First-principles data

## exchange reaction GaH2(CH3)(g) + AlH3(g) → GaH3(g) + AlH2(CH3)(g)
ωB97X-D3(BJ) results
Ga-H distance (new bond in the first product): 1.57 Å
Ga-H Mayer bond order (new bond in the first product): 0.96
Hirshfeld charge on the Ga in the first product: 0.40 e
Al-C distance (new bond in the second product): 1.95 Å
Al-C Mayer bond order (new bond in the second product): 1.07
Hirshfeld charge on the Al in the second product: 0.52 e